DFT results

With DFT (r2SCAN), we obtain for tetragonal Ca$_2$CuZnAl$_2$Sb$_2$O$_{12}$ (No. 86) an average sound velocity v$_m$ of 5.10 km s⁻¹, a max. P-wave velocity V$_P$ over all directions of 8.26 km s⁻¹, a speed of the slowest acoustic mode in its slowest direction of 4.42 km s⁻¹, a polycrystalline specific acoustic impedance ρv_L of 44.2 MRayl and a minimum lattice thermal conductivity at 300 K (Cahill model) of 1.49 W/(m K). With DFT (r2SCAN), we obtain for rhombohedral RaPbF$_6$ (No. 148) an average sound velocity v$_m$ of 1.91 km s⁻¹, a max. P-wave velocity V$_P$ over all directions of 3.85 km s⁻¹, a speed of the slowest acoustic mode in its slowest direction of 1.30 km s⁻¹, a polycrystalline specific acoustic impedance ρv_L of 22.1 MRayl and a minimum lattice thermal conductivity at 300 K (Cahill model) of 0.56 W/(m K). With DFT (r2SCAN), we obtain for monoclinic ordered Ga$_{0.5}$Al$_{1.5}$O$_3$ (No. 8) an average sound velocity v$_m$ of 5.41 km s⁻¹, a max. P-wave velocity V$_P$ over all directions of 10.02 km s⁻¹, a speed of the slowest acoustic mode in its slowest direction of 3.86 km s⁻¹, a polycrystalline specific acoustic impedance ρv_L of 37.9 MRayl and a minimum lattice thermal conductivity at 300 K (Cahill model) of 1.59 W/(m K). Calculations on tetragonal BePt$_4$S$_5$ (No. 119) with DFT (r2SCAN) yield an average sound velocity v$_m$ of 2.30 km s⁻¹, a max. P-wave velocity V$_P$ over all directions of 5.48 km s⁻¹, a speed of the slowest acoustic mode in its slowest direction of 1.46 km s⁻¹, a polycrystalline specific acoustic impedance ρv_L of 40.3 MRayl and a minimum lattice thermal conductivity at 300 K (Cahill model) of 0.66 W/(m K). Calculations on monoclinic CaAl$_4$O$_7$ (No. 15) with DFT (r2SCAN) yield an average sound velocity v$_m$ of 4.55 km s⁻¹, a max. P-wave velocity V$_P$ over all directions of 8.91 km s⁻¹, a speed of the slowest acoustic mode in its slowest direction of 3.19 km s⁻¹, a polycrystalline specific acoustic impedance ρv_L of 23.4 MRayl and a minimum lattice thermal conductivity at 300 K (Cahill model) of 1.29 W/(m K). Calculations on MgCa2SiTe (P4/nmm, #129) with DFT (r2SCAN) yield an average sound velocity v$_m$ of 3.47 km s⁻¹, a max. P-wave velocity V$_P$ over all directions of 5.49 km s⁻¹, a speed of the slowest acoustic mode in its slowest direction of 2.94 km s⁻¹, a polycrystalline specific acoustic impedance ρv_L of 16.5 MRayl and a minimum lattice thermal conductivity at 300 K (Cahill model) of 0.66 W/(m K). With DFT (r2SCAN), we obtain for tetragonal Mg$_7$Ge$_2$Bi$_2$ (No. 115) an average sound velocity v$_m$ of 2.88 km s⁻¹, a max. P-wave velocity V$_P$ over all directions of 4.51 km s⁻¹, a speed of the slowest acoustic mode in its slowest direction of 2.42 km s⁻¹, a polycrystalline specific acoustic impedance ρv_L of 18.9 MRayl and a minimum lattice thermal conductivity at 300 K (Cahill model) of 0.58 W/(m K). With r²SCAN+rVV10, we obtain for tetragonal CdBe$_4$Te$_5$ (No. 115) an average sound velocity v$_m$ of 2.73 km s⁻¹, a max. P-wave velocity V$_P$ over all directions of 4.53 km s⁻¹, a speed of the slowest acoustic mode in its slowest direction of 2.11 km s⁻¹, a polycrystalline specific acoustic impedance ρv_L of 22.9 MRayl and a minimum lattice thermal conductivity at 300 K (Cahill model) of 0.57 W/(m K). Calculations on orthorhombic BaCd$_2$Sb$_2$ (No. 62) with DFT (r2SCAN) yield an average sound velocity v$_m$ of 1.87 km s⁻¹, a max. P-wave velocity V$_P$ over all directions of 3.55 km s⁻¹, a speed of the slowest acoustic mode in its slowest direction of 1.55 km s⁻¹, a polycrystalline specific acoustic impedance ρv_L of 19.6 MRayl and a minimum lattice thermal conductivity at 300 K (Cahill model) of 0.35 W/(m K). Calculations on trigonal Tm$_2$CdO$_2$Cl$_4$ (No. 164) with r²SCAN+D4 yield an average sound velocity v$_m$ of 1.69 km s⁻¹, a max. P-wave velocity V$_P$ over all directions of 4.41 km s⁻¹, a speed of the slowest acoustic mode in its slowest direction of 1.07 km s⁻¹, a polycrystalline specific acoustic impedance ρv_L of 17.5 MRayl and a minimum lattice thermal conductivity at 300 K (Cahill model) of 0.47 W/(m K). With r²SCAN+rVV10, we obtain for trigonal ScSiSe$_3$ (No. 162) an average sound velocity v$_m$ of 2.16 km s⁻¹, a max. P-wave velocity V$_P$ over all directions of 5.05 km s⁻¹, a speed of the slowest acoustic mode in its slowest direction of 1.40 km s⁻¹, a polycrystalline specific acoustic impedance ρv_L of 15.6 MRayl and a minimum lattice thermal conductivity at 300 K (Cahill model) of 0.51 W/(m K). With r²SCAN+rVV10, we obtain for Cs5RbIn2Bi2As2 (C2/m) an average sound velocity v$_m$ of 1.25 km s⁻¹, a max. P-wave velocity V$_P$ over all directions of 2.58 km s⁻¹, a speed of the slowest acoustic mode in its slowest direction of 0.80 km s⁻¹, a polycrystalline specific acoustic impedance ρv_L of 10.5 MRayl and a minimum lattice thermal conductivity at 300 K (Cahill model) of 0.20 W/(m K). Calculations on VOF3 (I41/a) with DFT (r2SCAN) yield an average sound velocity v$_m$ of 2.12 km s⁻¹, a max. P-wave velocity V$_P$ over all directions of 4.12 km s⁻¹, a speed of the slowest acoustic mode in its slowest direction of 1.49 km s⁻¹, a polycrystalline specific acoustic impedance ρv_L of 9.9 MRayl and a minimum lattice thermal conductivity at 300 K (Cahill model) of 0.68 W/(m K). Calculations on orthorhombic Cs$_2$K$_4$Pd$_3$C$_6$ (No. 20) with DFT (r2SCAN) yield an average sound velocity v$_m$ of 1.87 km s⁻¹, a max. P-wave velocity V$_P$ over all directions of 5.98 km s⁻¹, a speed of the slowest acoustic mode in its slowest direction of 1.11 km s⁻¹, a polycrystalline specific acoustic impedance ρv_L of 13.6 MRayl and a minimum lattice thermal conductivity at 300 K (Cahill model) of 0.48 W/(m K). With DFT (r2SCAN), we obtain for monoclinic KCaWReO$_8$ (No. 13) an average sound velocity v$_m$ of 2.28 km s⁻¹, a max. P-wave velocity V$_P$ over all directions of 4.61 km s⁻¹, a speed of the slowest acoustic mode in its slowest direction of 1.74 km s⁻¹, a polycrystalline specific acoustic impedance ρv_L of 21.2 MRayl and a minimum lattice thermal conductivity at 300 K (Cahill model) of 0.70 W/(m K). Calculations on tetragonal ThMgAsN (No. 129) with DFT (r2SCAN) yield an average sound velocity v$_m$ of 2.59 km s⁻¹, a max. P-wave velocity V$_P$ over all directions of 5.17 km s⁻¹, a speed of the slowest acoustic mode in its slowest direction of 1.80 km s⁻¹, a polycrystalline specific acoustic impedance ρv_L of 30.7 MRayl and a minimum lattice thermal conductivity at 300 K (Cahill model) of 0.65 W/(m K). With DFT (r2SCAN), we obtain for monoclinic Cu$_7$MgGe$_8$O$_{24}$ (No. 10) an average sound velocity v$_m$ of 2.37 km s⁻¹, a max. P-wave velocity V$_P$ over all directions of 8.14 km s⁻¹, a speed of the slowest acoustic mode in its slowest direction of 1.30 km s⁻¹, a polycrystalline specific acoustic impedance ρv_L of 20.5 MRayl and a minimum lattice thermal conductivity at 300 K (Cahill model) of 0.88 W/(m K). Calculations on zircon-type NbBO$_4$ with DFT (r2SCAN) yield an average sound velocity v$_m$ of 6.04 km s⁻¹, a max. P-wave velocity V$_P$ over all directions of 11.04 km s⁻¹, a speed of the slowest acoustic mode in its slowest direction of 4.11 km s⁻¹, a polycrystalline specific acoustic impedance ρv_L of 50.6 MRayl and a minimum lattice thermal conductivity at 300 K (Cahill model) of 1.71 W/(m K). Calculations on monoclinic K$_4$Cu$_3$O$_2$(BO$_3$) (No. 11) with r²SCAN+U yield an average sound velocity v$_m$ of 2.24 km s⁻¹, a max. P-wave velocity V$_P$ over all directions of 4.74 km s⁻¹, a speed of the slowest acoustic mode in its slowest direction of 1.62 km s⁻¹, a polycrystalline specific acoustic impedance ρv_L of 12.4 MRayl and a minimum lattice thermal conductivity at 300 K (Cahill model) of 0.61 W/(m K).